formula; system; functional; remark; E_B(F 1s) − E_B(F 1s, F bonded to W in WF6 gas) [eV]
bare monoclinic HfO2(-111); F atom (bonded to 2 Hf of the surface) of the adsorbed product of the step WF6 → WF5* + F*, coverage 0.76 per nm²; HSE06 ΔSCF on r2SCAN+rVV10 geometries; "not checked against measurements; the product may have lower forms"; -4.16